*SiH₂F → *SiH₂ + *F on TaSi₂(101̄2) (Si-terminated) by RPBE//rev-vdW-DF2 (remark: not checked against measurements) → reaction energy (each species adsorbed separately) -0.10 eV